Computed values

According to HSE06, CuAuB2S4 in P1 (remark: doubtful: it includes the strain energy of another functional's geometry) has an enthalpy of mixing ΔH_mix from the P21 end members CuBS₂ and AuBS₂ of 5.179 meV atom⁻¹.